{"compound": "ScZr₃C₂S₂", "space_group": "P3m1", "method": "DFT (r2SCAN)", "Sc-site V_zz [×10²¹ V/m²]": 0.29, "electric field gradient asymmetry η at the scandium nucleus": 0.00, "unsigned quadrupole coupling constant (QCC) of Sc [MHz]": 1.57, "highest nuclear quadrupole resonance frequency of scandium [MHz]": 0.336}
{"compound": "KNaCo₂Br₈", "space_group": "P1", "method": "r²SCAN+U+rVV10", "conduction-band effective mass [m₀]": 11.00}
{"compound": "Sr₄Sb₂O", "space_group": "P2₁/m", "method": "hybrid DFT (HSE06)", "calculated bandgap energy [eV]": 1.1}
{"compound": "Sr₃Pd₂Si₄", "space_group": "C2/m", "method": "DFT (r2SCAN)", "average Sr Bader charge [e]": 1.40, "average Pd Bader charge [e]": -1.22, "average Si Bader charge [e]": -0.44}
{"compound": "SrPd2Al", "space_group": "P63/mmc", "method": "DFT (r2SCAN)", "⟨V_Bader⟩(Sr) [Å^3]": 20.2, "⟨V_Bader⟩(Pd) [Å^3]": 27.9, "⟨V_Bader⟩(Al) [Å^3]": 12.0}
{"compound": "Na₄VSe₄", "space_group": "P4₂/nmc", "method": "hybrid DFT (HSE06)", "calculated min. direct gap [eV]": 1.65}
{"compound": "Ra₂US₄", "space_group": "Pbam", "method": "r²SCAN+rVV10 shifted to the HSE06 gap", "calculated absorption onset relative to the band gap [eV]": 0.14, "direct absorption onset at α = 10 μm⁻¹ [eV]": 3.40, "α at 589 nm (direct transitions only) [per μm]": 0.00, "ideal PCE at 0.5 μm absorber thickness (direct transitions only) [%]": 8.3}
{"compound": "ZrSnSe₃", "space_group": "C2/m", "method": "r²SCAN+rVV10 shifted to the HSE06 gap", "long-wavelength limit of the optical refractive index n_∞": 3.21, "high-frequency dielectric constant": 10.3, "refractive index at 589 nm": 4.26, "static electronic birefringence": 0.229, "optical anisotropy Δn (589 nm)": 0.849, "direct absorption onset at α = 1 μm⁻¹ [eV]": 1.22}